crystal, space group, functional, resistivity times mean free path along worst axis [×10⁻¹⁶ Ω m²]
CaCu6Sb4, P-6, DFT (r2SCAN), 19.5
Ta6MoFe, "I4/mmm, tetragonal", DFT (r2SCAN), 18.3